First-principles data

Q: What does rev-vdW-DF2 give for the band of the bend of OH bonded to Si (the higher in wavenumber of 2 such; one mode per cell) at the reacting site after the step Ru(chd)(CO)3 → Ru(chd)(CO)2* + CO (chd = 1,3-cyclohexadiene) on α-cristobalite SiO2(101) surface with 4.9 single silanol groups per nm² (simulation cell of 1.6 nm²) (remark: such values missed their lab check in r2SCAN+rVV10; the product may have lower forms)?
A: The harmonic wavenumber is 972 cm-1.